Simulation summary

Calculations on the point defect v(As)× in Al₃PAs₂ (space group I-4m2, no. 119) (supercell of 54 atoms) with r²SCAN yield a total spin moment per cell of 0.926 Bohr magnetons and a highest spin magnetic moment among all atomic sites of 0.045 Bohr magnetons. With r²SCAN, we obtain for the point defect v(In)× in ordered YSc₀.₅In₀.₅N₂ (space group C2/m, no. 12) (supercell of 32 atoms) (remark: doubtful: the moment doesn't fit the electron count, so bands are partly filled on this k-mesh) a total spin moment per cell of 2.742 Bohr magnetons and a highest spin magnetic moment among all atomic sites of 0.322 Bohr magnetons.